DFT results

| crystal | symmetry | case | functional | lowest zone-center optical phonon frequency (negative if imaginary) [cm-1] |
|---|---|---|---|---|
| Hf5Au3 | P4/mmm, no. 123 | - | HSE06 | 41.73 |
| Ti3V3MoMn | R-3, no. 148 | - | GGA-PBEsol | 118.7 |
| TiTaFeNi | F-43m, no. 216 | - | GGA-PBEsol | 121.3 |
| ThFe2Si2 | I4/mmm, no. 139 | -1.2% [100] uniaxial strain | r²SCAN | 130.4 |